{"compound": "amorphous SiO2 with 4.1 OH per nm²", "system": "reaction [CH3O3S]* + Hf(NMe2)4 → NMe2* + [CH3O3S]Hf(NMe2)3 (Hf(NMe2)4 = tetrakis(dimethylamido)hafnium) at a full inhibitor layer of methanesulfonic acid (bound by MeSO3H + OH* → CH3SO3* + H2O; 3.4 per nm²), 1.45 nm² cell", "method": "rev-vdW-DF2//r²SCAN+rVV10", "remark": "not checked against measurements; one patch of a glass that a learned potential made; the slab has a lower form", "final-state energy with products adsorbed, relative to reactants at infinite separation [eV]": -1.33}
{"compound": "conversion of surface-bound RuCl₄ and AlH₂ into surface-bound AlH₂Cl and RuCl₃ on Ru(0001)", "method": "harmonic transition-state theory on r²SCAN+rVV10//rev-vdW-DF2", "remark": "the same calculation in rev-vdW-DF2 missed its lab check on barriers; further bonds break past the saddle", "lg(kf/s⁻¹) at 200 °C, site-normalised, unit coverages": 8.4, "lg(kf/s⁻¹) at 300 °C, site-normalised, unit coverages": 9.2, "lg(kf/s⁻¹) at 400 °C, site-normalised, unit coverages": 9.8, "log₁₀(k_−1/s⁻¹), reverse step, per site with θ = 1 for each reacting adsorbate, T = 300 °C": 4.9}
{"compound": "low-density amorphous InGaZnO₄ (5.24 g/cm³)", "system": "O atom (bonded to 1 In, 1 Ga and 2 Zn; 3.99 Å from the defect) at interstitial H (charge -1; as a hydroxyl; nearest metals Zn at 2.5 Å, In at 2.7 Å, Zn at 2.7 Å, Ga at 3.0 Å and Zn at 3.2 Å)", "method": "LAK on r²SCAN geometries", "remark": "such values missed their lab check; a learned potential made the glass; metals trap two of the electrons, and in HSE06 such forms are almost never as stable as charge +1; includes a lasting rearrangement of the glass", "C_Q (e²qQ/h) of ¹⁷O [MHz]": 2.03}
{"compound": "amorphous HfO₂ with 6.7 OH/nm²", "system": "reaction AcOH → OAc* + H* (by O-H scission; AcOH = acetic acid), 10 Pa gas pressure, 1.19 nm² cell", "method": "transition-state theory on rev-vdW-DF2//r²SCAN+rVV10", "remark": "this method missed its lab check on sticking probabilities; no saddle was found; one patch of a glass that a learned potential made; other bonds change too; the product can fall back, so it assumes a further step that takes 1 s", "log10 of the site-normalised net rate (s⁻¹) at 150 °C, parallel reactions not considered": 1.5, "log10 of the site-normalised net rate (s⁻¹) at 250 °C, parallel reactions not considered": -1.3, "log10 of the site-normalised net rate (s⁻¹) at 350 °C, parallel reactions not considered": -3.3, "log10 of the site-normalised net rate (s⁻¹) at 450 °C, parallel reactions not considered": -4.6}
{"compound": "Si(100)-(2×1), with one H on each dimer atom", "system": "tetrakis(dimethylamido)molybdenum adsorbed, 1.18 nm² cell", "method": "transition-state theory on r²SCAN+rVV10", "remark": "not checked against measurements; an electron probably moves on adsorption", "activation energy of non-dissociative desorption at 250 °C (Arrhenius) [eV]": 0.61, "log10 of the attempt frequency for molecular desorption in s⁻¹ at 250 °C": 18.2, "common logarithm of k_des in s⁻¹ for the molecularly adsorbed species leaving intact at 150 °C": 11.0, "common logarithm of k_des in s⁻¹ for the molecularly adsorbed species leaving intact at 250 °C": 12.4}
{"compound": "zinc-blende SiGe", "system": "Ge self-interstitial, ordered alloy, total magnetic moment 1 μB for q = +1 and 0 μB for q = 0, metastable configuration for q = +1", "method": "HISS", "remark": "one charge is never the lowest (negative U); the same atoms are lower as another defect; such values missed their lab check", "relaxation energy in charge state +1, from the equilibrium geometry of charge state 0 [eV]": 0.33, "relaxation energy in charge state 0, from the equilibrium geometry of charge state +1 [eV]": 0.41}